Calculations on PdPt in Fd-3m with MACE-MPA-0 (machine-learned potential) yield an energy relative to the R-3m order of 0.083 meV/atom.

With r2SCAN+SOC, we obtain for PbSnS2 in Imma (remark: doubtful: it includes the strain energy of another functional's geometry) an energy relative to the R-3m order of 2.574 meV/atom.